Simulation summary

r2SCAN on HSE06 geometries gives zinc replacing silicon in 4H-SiC (4H, charge state +1, S = 3/2, hexagonal Si site, approximately C_3v symmetry) a net spin on all the C atoms of 2.69 electrons, a net spin on all the Si atoms of 0.10 electrons and a net spin on all the Zn atoms of 0.21 electrons.